Calculations on orthorhombic AgF6H4NZn2 [Pmn2_1, orthorhombic] with r²SCAN yield a formation energy of -1.68 eV per atom.

Calculations on a (1-10) slab of triclinic CuGa4Li3O24Si8 [P1, triclinic] with r²SCAN yield a surface formation energy of 0.86 J m-2.

Calculations on monoclinic Al3AsS3 [Pc, monoclinic] with HSE yield a theoretical minimum direct band gap of 3.15 eV.

Calculations on a (001) slab of tetragonal InMo2Ti [P4/nmm, tetragonal] with r²SCAN yield a WF of 3.56 eV.